* Ba1 Cd3 O4 (space group Cmmm), in the unit cell of BaSr$_3$O$_4$: r2SCAN+rVV10 density of states within about 0.2 eV of the Fermi energy 0.200 states/eV per atom
* Ta3Ru (space group P4/mmm), +0.75% biaxial strain in the (001) plane: r2SCAN a 3.228 Å, c lattice constant 6.523 Å, crystallographic density D$_x$ 15.73 g/cm^3, mean nearest-neighbour (NN) spacing 2.792 Å, shortest Ta–neighbor distance in the first coordination shell 2.779 Å, maximum first-shell Ta–neighbour separation r$_{max}$ 3.354 Å